Computed values

formula	system	method	remark	Mo 3d5/2 core-level binding energy (CLBE, Fermi-level reference, aligned to one measured peak) [eV]	E_B(Mo 3d5/2) − E_B(substrate Mo 3d5/2) [eV]
clean Mo(110)	surface Mo atom (bonded to 10 Mo, and to 2 F of the adsorbate; level with the adsorbate-free surface's top heavy atom; one of 2 alike) beside the adsorbed product of the step WF4* → WF3* + F* (earlier: WF6 dissociates at its bond to F, then the fragment gives F to the face), surface concentration Γ = 0.89 nm⁻²	PBEsol ΔSCF on r²SCAN+rVV10 geometries	its lab check passed, but had no case like this; the product may have lower forms	227.98	0.09